B3C2N2F3 (Amm2)
functional: r2SCAN+rVV10
magnetic moment per atom: 0.00 Bohr magnetons per atom

ThRu2Ge2 (I4/mmm)
functional: DFT-PBEsol
electrical resistivity of a square nanowire 8 nm wide at 300 K: 20.3 micro-ohm cm

LiBiTe2 (R-3m)
functional: DFT-HSE06
computed lowest direct bandgap: 1.62 eV
density: 6.67 g/cm3
formation energy with respect to competing phases: 18 meV per atom

Tl2ThCl6 (P-3m1)
functional: DFT-HSE06
computed energy gap: 5.31 eV

Nb2O5 (Imm2), no spin
functional: DFT-r2SCAN
density: 4.25 g/cm3
cohesive energy: 6.67 eV per atom
measured: Nb2O5 (phase not stated): density = 4.6 g/cm³ (given as specific gravity), cohesive energy = 6.79 eV per atom

AcGaO3 (R-3c)
functional: DFT-r2SCAN
computed energy gap: 3.85 eV

ZnInGa3 (I4mm)
functional: linear response in r2SCAN
electron-phonon mass enhancement parameter λ at the r2SCAN level: 0.96

Hf3CuH4 (P4/mmm)
functional: DFT-r2SCAN
highest Γ-point phonon frequency without LO–TO splitting: 1353 cm^-1
wavenumber of the softest optical phonon: 81 cm^-1
vibrational frequency of hydrogen moving in phase with its own copies: 1203 cm^-1

LiLa2Rh (Fm-3m)
functional: PBEsol with the coupling to phonons
electronic specific heat coefficient γ: 18.28 mJ/(mol K²)

ZrV2H3 (R3m)
functional: DFT-r2SCAN
remark: the magnetic order is undecided
largest site-resolved magnetic moment: 0.32 μB
volume magnetization μ0M: 0.00 T
absolute spin polarisation at the Fermi level: 0.0 %
E(lowest non-FM order) − E(FM): -1 meV per magnetic atom

PtCdBi (F-43m)
functional: DFT-PBEsol
resistivity anisotropy ρ_max/ρ_min: 1.00
phonon-limited resistivity along the most conductive direction at 300 K: 11.97 micro-ohm cm
electrical resistivity of a square nanowire 8 nm wide at 300 K: 25.1 micro-ohm cm

ordered Hg0.5Zn1.5GeS4 (C2)
functional: r2SCAN with independent particles and HSE06's gap, where absorption reaches 1 per μm
photon energy at which the absorption coefficient reaches 1 μm⁻¹: 3.16 eV